{"formula": "MnCo4GaAl4", "sg": "R-3m", "xc": "DFT-r2SCAN", "magnetization M [μB per atom]": 0.10}
{"formula": "LiRh2Pb", "sg": "Fm-3m", "xc": "DFT-r2SCAN", "magnetization M [μB per atom]": 0.00}
{"formula": "Fe4ZrSc", "sg": "F-43m", "xc": "DFT-r2SCAN", "volume [Å3/atom]": 14.7}
{"formula": "OsAsTe", "sg": "P2_1", "xc": "DFT-r2SCAN", "ΔE_f [eV/atom]": -0.19}
{"formula": "CoScSi", "sg": "Pnma", "xc": "DFT-r2SCAN", "mass per unit volume [g/cm³]": 5.04, "formation energy ΔE_cp relative to the most competing phases [meV atom⁻¹]": -58, "atomization energy per atom [eV/atom]": 5.26, "density of states at the Fermi level [per eV per atom]": 0.33}
{"formula": "Fe2SrO4", "sg": "Cmcm", "xc": "DFT-r2SCAN", "maximum local moment m_max [μ_B]": 3.73, "magnetisation μ_0M [T]": 0.00, "energetic preference for ferromagnetism over the lowest-lying alternative ordering [meV per magnetic atom]": -171.2}
{"formula": "Na6Fe4O9", "sg": "C2", "xc": "DFT-r2SCAN", "maximum local moment m_max [μ_B]": 3.52, "magnetisation μ_0M [T]": 0.00, "energetic preference for ferromagnetism over the lowest-lying alternative ordering [meV per magnetic atom]": -305}
{"formula": "Fe7O9F3", "sg": "R3", "xc": "r²SCAN+U", "mass per unit volume [g/cm³]": 4.89, "formation energy ΔE_cp relative to the most competing phases [meV atom⁻¹]": 63}